Simulation summary

Antimony substituting for silicon (site 3 of 3) in trigonal MoSi$_3$C$_4$ (P3m1, no. 156) (1 out of 12) was studied in PBEsol, where its DOS near E$_F$ (about ±0.4 eV) equals 0.328 states/eV per atom.

Within PBEsol, monoclinic Hf$_4$Nb$_2$C$_3$N$_3$ (Pm, no. 6) is found to have a DOS near E$_F$ (about ±0.4 eV) of 0.253 states/eV per atom.